First-principles data

Task: estimate the HSE06-D3(BJ) result for the band of the O-H stretch of hydrogen-bonded OH bonded to Si (one mode per cell) at the reacting site after the step O-HfCl3* + H2O2 → O-HfCl2(OOH)* + HCl (earlier: HfCl4 binds at O-H and loses Cl as HCl) on α-cristobalite SiO2(101) surface with 4.9 single silanol groups per nm² (1.6 nm² surface cell) (remark: not checked against measurements; the product may have lower forms).
Answer: infrared intensity (per cell, field normal to the surface) 130 km/mol